Calculated properties

underdense amorphous InGaZnO4 of density 5.53 g/cm³, Zn atom (bonded to 5 O; 3.90 Å from the defect) at an O vacancy holding one H (charge -1; as H on metal; the missing O was bonded to 1 Ga and 3 Zn; nearest metals Zn at 2.0 Å, Ga at 2.2 Å, Zn at 2.5 Å, Zn at 2.5 Å and Zn at 2.7 Å)
functional: r²SCAN
remark: not checked against measurements; a learned potential made the glass; it may ionize in a larger cell; metals trap two of the electrons, and in HSE06 such forms are almost never as stable as charge +1; without the cell's charged background, about 0.2 eV higher per unit of positive charge; with the core hole its sign may differ
initial-state Zn 1s core-level binding energy shift relative to the Zn average in the defect-free film: -0.41 eV
ΔEB(Zn 1s, initial state) with respect to the same site in the defect-free cell: -0.12 eV